Simulation summary

Crystal  Space group  Theory  Volume per atom [A^3/atom]
YScS2  R-3m  r²SCAN  19
Ti3VC2Sb2  P3m1  r²SCAN  15
lutetium nickel borocarbide (LuNi2B2C)  I4/mmm  r²SCAN  10
SrP3  C2/m  r²SCAN+rVV10  22